Simulation summary

With rev-vdW-DF2, we obtain for the band of the Si-H stretch of SiH bonded to two Cl and Ge (one mode per cell) at the reacting site after the step SiH2Cl2(g) → SiHCl2* + H* (at two bonded surface atoms (bare Ge and bare Ge)) on otherwise hydrogen-covered germanium (110) face (1.4 nm² per periodic cell) (remark: the product may have lower forms) a mean bond length ⟨r⟩ of the stretching bonds of 1.488 Å. Calculations on the reaction Zr-O + H2O → Zr-OH + H-O of one molecule with one Zr-O bond in ZrSiO4 (amorphous) (one site picked for a low TS (d(Zr–O) = 2.09 Å, CN(attacked Zr) = 5 O, CN(leaving O) = 3 Zr, ∠Zr–O–Zr = 98° and 149° to the bond), product) with r2SCAN+rVV10 (remark: a learned potential made the glass; other bonds change too; the attacked bond doesn't fully break) yield a distance between the attacked Zr and the leaving O of 2.27 Å, a distance of the molecule's oxygen atom from the attacked zirconium atom of 2.27 Å, a separation between the incoming molecule's O and the transferred H of 1.96 Å and a r(leaving O···transferred H) of 0.98 Å. With rev-vdW-DF2, we obtain for the reaction SiClI3* → SiI3* + Cl* on Co/Si-terminated CoSi(100) a Cl-Si bond length in the transition state (breaking bond) of 4.91 Å, an imaginary frequency of the transition state (magnitude, rigid slab) of 106 cm⁻¹, a net charge on the adsorbate at the saddle point (Bader partitioning) of -0.75 e and a ZPVE correction to the forward barrier height of -0.01 eV. Calculations on a Ge substitutional on N in beta-silicon nitride (charge -2, spin 1/2, on the N site with 3 Si at a mean 1.74 Å, about Cs symmetry, nucleus: Si with 4 N at 1.67 to 1.74 Å, 3.05 Å from the atom with the most spin, mean of 2 alike) with PBEsol on HSE06 geometries (remark: this charge is never the stable one) yield a spin density integrated over the atom's Voronoi cell of 0.034 electrons. Calculations on an m-ZrO2 (011) slab in vacuum (P21/c, 8 cation layers) (biaxially strained by -1.5%, no adsorbates) with HSE06 on r2SCAN+rVV10 geometries (remark: not checked against measurements; the k-mesh can miss a band edge) yield an average ionization potential of the two surfaces of 7.79 eV, a depth of the conduction band minimum below the vacuum level, averaged over both faces of 2.47 eV and a computed VBM–CBM gap (counting any surface states) of 5.32 eV. Calculations on the reaction CH3CH* → CH2CH* + H* on Ni(111) with RPBE//rev-vdW-DF2 yield a reaction barrier measured from the adsorbed reactant of 0.74 eV. Calculations on gaseous SiBr(OMe)2 (name: bromodimethoxosilicon) with ωB97M-V//ωB97X-D3(BJ) yield a Si 3p AO contribution to the excess-electron MO (optimized anion) of 31 %, a Si 3s AO contribution to the excess-electron MO (optimized anion) of 29 %, a Br 4p AO contribution to the excess-electron MO (optimized anion) of 22 %, an O 2p AO contribution to the excess-electron MO (optimized anion) of 11 % and a √⟨r²⟩ of the excess-electron orbital at the anion's equilibrium structure of 2.0 Å. With transition-state theory on r2SCAN+rVV10, we obtain for the reaction Si(nPr)(OMe)3 → SiC5H13O2* + CH2O* + H* (in which further bonds part too; Si(nPr)(OMe)3 = trimethoxy(propyl)silane) on bare Mo(110) (1.12 nm² cell, gas at 10 Pa) (remark: this method missed its lab check on sticking probabilities; other bonds change too; the adsorbed molecule has a nearly broken bond; with estimated vibrations) a log10 of net reaction events per site per second at 150 °C, disregarding competing reactions of 4.3, a log10 of net reaction events per site per second at 250 °C, disregarding competing reactions of 4.3, a log10 of net reaction events per site per second at 350 °C, disregarding competing reactions of 4.2 and a log10 of net reaction events per site per second at 450 °C, disregarding competing reactions of 4.2. With HSE06, we obtain for wz-GaN:Mg,Hf with 16.7% Mg and 16.7% Hf as percentages of all cation sites (stress-free, Ga32Mg8Hf8N48 SQS supercell, one configuration, monodomain) (remark: not checked against measurements) a piezoelectric coefficient e33 of 1.63 C/m², a piezoelectric coefficient e31 of -0.49 C/m², a piezoelectric coefficient e15 of -0.26 C/m² and a clamped-film piezoelectric coefficient e31,f of -1.20 C/m². With r2SCAN+rVV10 on rev-vdW-DF2 geometries, we obtain for an ordered monolayer of the aminosilane C22H49NSi (O-H* + R-SiMe2(NMe2) → O-SiMe2R* + HNMe2, R = octadecyl) on α-quartz SiO2(0001) with 9.7 geminal silanols per nm² (2.44 molecules per nm², 2 per cell) (remark: not checked against measurements) a monolayer formation energy per molecule from the uncoated substrate and the vapor (negative values favorable) of -1.78 eV. With r2SCAN on r2SCAN+rVV10 geometries, we obtain for the reaction Si-Si + H2O → Si-OH + H-Si of one molecule with one Si-Si bond in silicon-rich a-SiN:H ([H] = 13 at.%, cell composition Si52N56H16) (lowest among the bonds of this kind examined) (remark: the same calculation in r2SCAN+rVV10 missed its lab check on reaction energies; the glass is a bond-switching model) a ΔEr with respect to the isolated gas molecule and the empty glass host (exothermic if < 0) of -2.84 eV. With scalar-relativistic Hartree-Fock, we obtain for an isolated pair of neutral Na and Sb atoms (lowest electronic state found, relative to the separate atoms) (remark: not checked against measurements) an interaction energy at a separation of 1.8 Å of 6.357 eV, an interaction energy at a separation of 2 Å of 3.455 eV, an interaction energy at a separation of 2.2 Å of 1.679 eV, an interaction energy at a separation of 2.4 Å of 0.560 eV and an interaction energy at a separation of 2.6 Å of -0.014 eV. Calculations on the gas-phase reaction Ga(NMe2)3 + NH3 → Ga(NH2)(NMe2)2 + HNMe2 with CCSD(T)//PBE0-D3(BJ) (remark: not checked against measurements; the barrier from the reactants' complex may be much higher) yield an enthalpy of activation at 298 K (one step, relative to separated reactants) of 1.2 kJ mol⁻¹. With ωB97M-V//ωB97X-D3(BJ), we obtain for the gas-phase dissociation ZrCp(NH2)3⁺ → Zr(NH2)3⁺ + Cp (remark: not checked against measurements) a D(0 K) of 2.05 eV. Calculations on an O atom (bonded to H and O, and to Al of the surface) of intact adsorbed H2O2 on clean α-Al2O3(0001) (areal coverage of 0.73 per square nanometer) with PBEsol ΔSCF on r2SCAN+rVV10 geometries (remark: less sure, as electrons probably drifted into a level that the hole pulls down) yield a BE(O 1s) relative to E_vac of the surface prior to adsorption (single-line experimental calibration) of 540.69 eV and a ΔBE(O 1s) vs. the substrate peak of 5.23 eV. With ωB97M-V//ωB97X-D3(BJ), we obtain for the gas-phase dissociation SnMeBr⁺ → SnBr⁺ + CH3 (remark: not checked against measurements) a D(0 K) of 1.00 eV. Calculations on wurtzite GaN with Zn on 4.17% of the cation sites and Zr on 4.17% of the cation sites (stress-free, one quasi-random Ga44Zn2Zr2N48 cell) with HSE06 (remark: not checked against measurements) yield a longitudinal acoustic velocity along c (open circuit) of 7.87 km s⁻¹. With PBEsol ΔSCF on r2SCAN+rVV10 geometries, we obtain for a C atom (in C4H10Ga; bonded to 2 H, C and Ga; C-C 1.53 Å, C-Ga 1.96 Å) of reacted GaEt3 (split into C4H10Ga (on O) and C2H5 (on Ga)) on clean amorphous InGaZnO4 surface (areal coverage of 0.86 per square nanometer) (remark: its lab check passed, but had no case like this; one small patch, and a learned potential made the glass; other products may be lower) a BE(C 1s) relative to E_vac of the surface prior to adsorption (single-line experimental calibration) of 289.12 eV. Calculations on gaseous Ir(O)H (name: hydridooxoiridium) with CCSD(T)//ωB97X-D3(BJ) (remark: not checked against measurements) yield an IE_v of 9.41 eV, an adiabatic ionization energy (AIE) of 9.38 eV, an electron affinity at the fixed neutral geometry of 1.87 eV, an EA_ad of 2.13 eV and a vertical detachment energy of the anion of 2.31 eV. Calculations on an O atom (neighbours Ga at 1.82 Å (which has 3 O), Ga at 1.92 Å (4 O), In at 2.11 Å (6 O); 3.21 Å from the defect) at an O vacancy (charge +1; the missing O was bonded to 3 Ga; nearest metals Ga at 2.0 Å, Ga at 2.1 Å, Ga at 2.4 Å, Ga at 2.8 Å and Ga at 3.3 Å) in non-crystalline In-Ga oxide of metal composition In:Ga = 1:2 with r²SCAN (remark: not checked against measurements; a learned potential made the glass; this form is never the stable one in HSE06) yield an isotropic hyperfine interaction constant of the ¹⁷O nucleus of -28.9 MHz, a principal ¹⁷O hyperfine coupling constant of smallest magnitude of -20.3 MHz, a ¹⁷O hyperfine tensor eigenvalue of second-largest magnitude of -20.5 MHz and a largest-magnitude principal component of the oxygen-17 hyperfine interaction of -45.9 MHz. With LDA, we obtain for wz-GaN:Zn,Mo with 12.5% Zn and 4.17% Mo as percentages of all cation sites (σ = 0, single SQS configuration, Ga40Zn6Mo2N48) (remark: not checked against measurements; the gap is narrow, which makes responses unsure) a piezoelectric coupling coefficient kt^2 of 1.8 %. With harmonic transition-state theory on optB88-vdW//rev-vdW-DF2, we obtain for the reaction Ti(C2H5)(CH3)Cl2* → Ti(CH3)Cl2* + C2H5* on Al-terminated Al3Ti(110) (remark: the same calculation in rev-vdW-DF2 missed its lab check on barriers) a log10(k1/s⁻¹), forward step, T = 200 °C of 7.9, a log10(k1/s⁻¹), forward step, T = 300 °C of 9.0, a log10(k1/s⁻¹), forward step, T = 400 °C of 9.8 and a log10 of the reverse rate constant in s⁻¹ at 300 °C, per site at unit coverages of 9.7. With r²SCAN, we obtain for an O atom (bonded to 1 Ga and 2 Zn; 2.59 Å from the defect) at interstitial H (charge -1; as H on metal; nearest metals Ga at 1.5 Å, Zn at 2.2 Å, Zn at 2.3 Å, Zn at 2.9 Å and Zn at 3.4 Å) in non-crystalline Ga-Zn oxide of metal composition Ga:Zn = 1:2 (remark: not checked against measurements; a learned potential made the glass; usually not the lowest form at this charge; without the cell's charged background, about 0.2 eV higher per unit of positive charge; with the core hole its sign may differ) an O 1s binding energy shift without final-state effects, relative to the O average in the defect-free film of -0.18 eV and a ΔEB(O 1s, initial state) with respect to the same site in the defect-free cell of -0.28 eV. Calculations on one Re atom on free-standing monolayer 1H-WSe2 with one W vacancy (where it lands from above, in a periodic sheet of 80 atoms) with HSE06+rVV10 on r2SCAN+rVV10 geometries yield an E_HOMO vs. vacuum level on the side with the atom of -4.52 eV and a bottom empty electronic level, measured from the vacuum level on the side where the atom sits of -3.60 eV. Calculations on a near-interface Ge dangling bond with three O back-bonds at GeO2/Ge(001) (3.6 Å into the a-GeO2 from interface 2) with HISS (remark: one site in one model; not converged with the cell's size; the same calculation in HSE06 missed its lab check) yield an effective electron correlation energy, U_eff, of the defect in charge state 0 of 0.77 eV. Calculations on O-deficient, Sc-doped monoclinic ZrO2 (P21/c), 6.25% of cation sites holding Sc and 1.56% of O sites empty for charge neutrality (on a (001) polar-phase template at +1% epitaxial strain, in its own energetically favored orientation, one Zr30Sc2O63 quasirandom configuration) with HSE06 on r2SCAN+rVV10 geometries (remark: not checked against measurements) yield a ΔE_HOMO relative to the polar Pca2_1 film, aligned at the anions of -0.07 eV and a ΔEC relative to the polar Pca21 film (aligned at the anions) of 0.00 eV. With RPBE, we obtain for near-interfacial V_O in model 2 of an amorphous SiO2/InGaZnO4 bilayer, both layers amorphous (1.8 Å into the amorphous SiO2 from interface 1, total charge 0, reaction: Si-Si + H2O → Si-OH + H-Si) (remark: one path at one site in one model; the bonds that change differ from those named; may include a change elsewhere in the stack; more than one step, with one saddle converged; not checked against measurements) a forward barrier height of 0.57 eV and an Ea,rev of 1.97 eV. Calculations on interstitial H near the interface between nitrided SiO2 and the polar faces of 4H-SiC (1.0 Å into the 4H-SiC from interface 1, the Si face, (0001), of 4H-SiC against nitrided SiO2, bonded to 1 C + 1 Si at charge +1, bonded to 2 Si at charge -1) with r²SCAN (remark: one site in one model; its depth differs with its charge; the same calculation in HSE06 missed its lab check) yield a defect level (+1/-1) above EV of 4H-SiC of 1.58 eV. With r²SCAN, we obtain for Cu diffusing by the vacancy mechanism in TaC (tantalum monocarbide) (space group #225) (substitutional on the C site, paired with V_C) a copper Bader net charge in the minimum-energy state of -1.08 e, a magnetic moment of the copper atom in the minimum-energy configuration of 0.0 μB, a relaxation volume Ω_rel of the lowest-energy state of 7.2 Å^3 and a closest Cu-Ta contact in the lowest-energy structure of 2.40 Å. With ωB97M-V//r2SCAN+rVV10, we obtain for the reaction Y* + 3 F* + 2 HCl(g) → Y vacancy + YFCl2(g) + 2 HF(g) at a top Y atom (originally bonded to 8 F) on (010) YF3 (1.66 nm² slab cell) (remark: r2SCAN+rVV10 missed its lab check on which materials etch) an overall energy of reaction per atom etched of 6.69 eV. With r²SCAN, we obtain for a defect pair of B on a lattice site and Pt on a lattice site in Si (silicon) (charge -1, Cs symmetry, local vibrational mode: the highest of 3, mainly a stretch of Si-B) a proportion of the vibrational mode's kinetic energy localised on the boron of the defect of 0.82, a squared amplitude of the normalized mass-weighted eigenvector on a Si atom 2.01 Å from the defect B of 0.15 and an angular deviation from ⟨111⟩ of the motion of the boron atom in the defect of 13 deg. Calculations on a Ni substitutional on Al in α-aluminium fluoride (space group #167) with DD-RSH-CAM (remark: less sure for a partly filled d or f shell; the host's gap may be too wide; this method missed its lab check) yield an E(+/0) - E_VBM of 1.30 eV, an E_CBM - E(+/0) of 14.22 eV, an E(0/-) - E_VBM of 7.04 eV and an E_CBM - E(0/-) of 8.48 eV.